First-principles data

[DD-PBE0 on HSE06 geometries] diamond (carbon), substitutional Pt impurity, charge -1, spin 3/2, about Td symmetry, nucleus: C with 4 C at 1.52 to 1.55 Å, 3.94 Å from the atom with the most spin, mean of 12 alike: isotropic ¹³C hyperfine coupling a = 13.6 MHz, axial ¹³C hyperfine coupling b (A∥ = a + 2b) = 1.18 MHz, net spin on the atom (in its Voronoi cell) = 0.029 electrons